Q: What does vdW-DF3-opt1 give for the (101) surface of Cs2SnBr4I2 [I4/mmm] (12.8 Å film)?
A: The EA is 4.92 eV.